First-principles data

orthorhombic GeSi2 [Pmna], neutral Si vacancy (V_Si) (next to 1 Ge and 3 Si), 24-atom supercell, Si-rich conditions by DFT (r2SCAN) -> formation energy 2.90 eV
tetragonal AgBa2Pd3Sb4 [P-4m2], neutral Pd vacancy (V_Pd) (4-fold site), simulation box of 30 atoms by hybrid DFT (HSE06) -> density of states within about 0.4 eV of the Fermi level 0.381 states/eV per atom
monoclinic AgAu2PdSn16 [P2] by PET-OMAD-S (machine-learned potential) -> formation energy -0.13 eV per atom
rhombohedral ordered Cd0.8Hg0.2S0.4Se0.6(11-20) surface [R3m], film thickness 4.2 Å by hybrid DFT (HSE06) -> electron affinity 3.62 eV
Cu2ZnGeTe4 [I-4], Co substituting for Zn, 1 in 4 by hybrid DFT (HSE06) (remark: doubtful: it includes the strain energy of another functional's geometry) -> substitution energy 0.24 eV
PtCu3 [I4/mmm], (100) surface, 3.7 Å film by DFT-LDA -> density of states within about 0.2 eV of the Fermi level 0.502 states/eV per atom
tetragonal Ga2IrTi5(100) surface [I4/mmm], film thickness 11.3 Å by r²SCAN+D3(BJ) -> surface energy 2.38 J/m²
tetragonal FeGaV(110) surface [I4mm], film thickness 6.0 Å by hybrid DFT (HSE06) -> work function 4.62 eV